Simulation summary

Compound, Space group, Method, Stiffness matrix element C46 [GPa]
Cu2Al2TeS3, C2, r2SCAN meta-GGA, 0.3